First-principles data

- Cu<sub>4</sub>Pd<sub>5</sub>W (P4/mmm, No. 123), V<sub>W</sub><sup>0</sup>, 40-site supercell: r²SCAN density of states within about 0.4 eV of the Fermi level 0.680 states/eV per atom
- manganese aluminum (Pm-3m, No. 221): r²SCAN density of states within about 0.4 eV of the Fermi level 0.511 states/eV per atom, spin polarisation near the Fermi level -38.32 %, largest spin moment on one atom 3.373 μB; vs measured: MnAl (τ, P4/mmm): ordered moment = 1.94 μB (for Mn)